DFT results

r2SCAN predicts that hydrogen interstitial close to the amorphous HfO2/amorphous In3GaZn2O8 interface (7.0 Å into the amorphous In3GaZn2O8 from interface 2, bonded to 1 O at charge +1, bonded to 2 In at charge -1) (remark: one site in one model; one charge is only metastable; its depth differs with its charge; the same calculation in HSE06 missed its lab check) has a thermodynamic transition level ε(+1/-1) relative to the valence band maximum of amorphous In3GaZn2O8 of 2.22 eV. TASK predicts that an In vacancy with added 3 H near the interface of amorphous Al2O3 on amorphous In3GaZn2O8 (2.3 Å into the amorphous In3GaZn2O8 from interface 1) (remark: one site in one model; one charge is only metastable; the glass itself may hold the carrier; the same calculation in HSE06 missed its lab check) has a thermodynamic transition level ε(+4/+3) relative to the valence band maximum of amorphous In3GaZn2O8 of -0.91 eV, a thermodynamic transition level ε(+3/+2) relative to the valence band maximum of amorphous In3GaZn2O8 of -0.10 eV and a thermodynamic transition level ε(+1/0) relative to the valence band maximum of amorphous In3GaZn2O8 of -0.63 eV.